Simulation summary

Task: estimate the r2SCAN meta-GGA result for NiWN$_2$ (space group P6$_3$/mmc).
Answer: ρ 11.79 g/cc and cohesive energy 5.87 eV atom⁻¹